Calculated properties

| compound | symmetry | case | theory | remark | result |
|---|---|---|---|---|---|
| β-Si3N4 | P63/m | interstitial Fe, charge 0, spin 1, about S6 symmetry, nucleus: N with 3 Si at 1.73 Å, 3.3 Å from the atom with the most spin, mean of 6 alike | hybrid DFT (HSE06) | - | ¹⁴N Fermi contact hyperfine constant -2.04 MHz; dipolar hyperfine coupling T of ¹⁴N (A∥ = A_iso + 2T) 0.10 MHz; ¹⁴N quadrupole coupling constant e²qQ/h -2.38 MHz; electric field gradient asymmetry parameter 0.10; Voronoi spin population of the atom -0.016 electrons; s-projected spin magnetization within the atom's PAW sphere -0.001 electrons |
| wurtzite gallium nitride | - | Mg substituting for Ga, charge 0, spin 1/2, about C1 symmetry, nucleus: N with 3 Ga at 1.90 to 1.91 Å and 1 Mg at 2.05 Å, with the most spin, mean of 2 alike | r²SCAN on HSE06 geometries | may not be the lowest state of this charge; the cell is far too small for this state; in a test radical the isotropic part was over 25% off the all-electron value | ¹⁴N Fermi contact hyperfine constant 2.22 MHz; dipolar hyperfine coupling T of ¹⁴N (A∥ = A_iso + 2T) 2.13 MHz |